Simulation summary

With r²SCAN, we obtain for Pd6GaAs (palladium gallium arsenide) [P4/mmm] a 4d-projected local density of states at the Fermi level per eV per palladium atom of 0.41, a 4s-projected local density of states at the Fermi level per eV per gallium atom of 0.077, a 4p-projected local density of states at the Fermi level per eV per gallium atom of 0.044, a 4s-projected local density of states at the Fermi level per eV per arsenic atom of 0.004 and a 4p-projected local density of states at the Fermi level per eV per arsenic atom of 0.17.
With r2SCAN+rVV10, we obtain for Pb6S5 (lead sulfide) [C2/m] a 6s-projected local density of states at the Fermi level per eV per lead atom of 0.005, a 6p-projected local density of states at the Fermi level per eV per lead atom of 0.065 and a 3p-projected local density of states at the Fermi level per eV per sulfur atom of 0.015.
With r²SCAN, we obtain for Y7Au2Se2 (yttrium gold selenide) [Imm2] a 4d-projected local density of states at the Fermi level per eV per yttrium atom of 0.74, a 5d-projected local density of states at the Fermi level per eV per gold atom of 0.075 and a 4p-projected local density of states at the Fermi level per eV per selenium atom of 0.037.
Calculations on Ce2AmO6 (cerium americium oxide) [P-3m1] with r²SCAN yield a 5d-projected local density of states at the Fermi level per eV per cerium atom of 0.004, a 4f-projected local density of states at the Fermi level per eV per cerium atom of 0.045, a 6d-projected local density of states at the Fermi level per eV per americium atom of 0.022, a 5f-projected local density of states at the Fermi level per eV per americium atom of 1.56 and a 2p-projected local density of states at the Fermi level per eV per oxygen atom of 0.089.